First-principles data

γ-Ge3N4 (Fd-3m) | DFT-PBE (remark: doubtful: it includes the strain energy of another functional's geometry) | E_f: 0.11 eV per atom; vs expt.: Ge3N4 (phase not stated): formation enthalpy = -67 kJ/mol (298 K)
Ti3InN4 (Pm-3m) | SevenNet-l3i5 (machine-learned potential) | E_f: -1.02 eV per atom
TiVMoC2 (R3m) | DFT-PBE | E_f: -0.52 eV per atom
CsKAgInCl6 (P4/nmm) | DFT-PBEsol | E_f: -1.36 eV per atom
W2SSe3 (P-3m1), P-3m1-ordered, unlike-pair fraction 5% | SevenNet-l3i5+D3(BJ) (machine-learned potential) | E_f: -0.66 eV per atom
InAl2P3 (P3m1) | PET-OMat-S (machine-learned potential) (remark: doubtful: it includes the strain energy of another functional's geometry) | E_f: 0.12 eV per atom
SiC (C2) | DFT-r2SCAN | E_f: 0.46 eV per atom; vs expt.: SiC (β, cubic, F-43m): formation enthalpy = -0.337 eV/atom (298 K)
Hg5S4Se (Cm) | WC | E_f: -0.30 eV per atom
BIBO (BiB3O6) | DFT-PBEsol | E_f: -2.23 eV per atom
PbGe2SeTe2 (P3m1) | MACE-MPA-0 (machine-learned potential) | E_f: -0.24 eV per atom
HfTi2TaSi4 (Pmmm) | DFT-PBE | E_f: -0.43 eV per atom
ThCr2Si2-type LaCo2P2 | DFT-PBEsol | E_f: -1.07 eV per atom
CoRh (P3m1) | DFT-PBE | E_f: 0.08 eV per atom
GaB2P3 (P3m1) | DFT (LDA) (remark: doubtful: it includes the strain energy of another functional's geometry) | E_f: -0.20 eV per atom
Sr2CdWO6 (Imm2) | DFT-PBEsol | E_f: -2.39 eV per atom
PtNiGe (Pmn21) | optB88-vdW | E_f: -0.21 eV per atom
VMo2As (I-42m) | DFT-PBE | E_f: -0.18 eV per atom
HgZnSe2 (R3m) | SevenNet-l3i5+D3(BJ) (machine-learned potential) | E_f: -0.39 eV per atom
beta-quartz SiO2 | AM05 | E_f: -2.73 eV per atom; vs expt.: SiO2 (α): formation enthalpy = -910.7 kJ/mol (single crystal, 298.15 K, calorimetry)
SnTe (R-3m) | PBE+D3(BJ) | E_f: -0.25 eV per atom; vs expt.: SnTe (NaCl structure (B1), Fm-3m): formation enthalpy = -61.2 kJ/mol (298 K)
Nb6InGa (Pm-3) | DFT-PBEsol | E_f: -0.10 eV per atom
BaSrGe2O6 (P4/mmm) | PBE+D3(BJ) | E_f: -2.18 eV per atom
TaW3Si8 (Pmmm) | SevenNet-l3i5 (machine-learned potential) | E_f: -0.38 eV per atom
WMo3Te8 (P-6m2) | DFT (LDA) (remark: doubtful: it includes the strain energy of another functional's geometry) | E_f: -0.19 eV per atom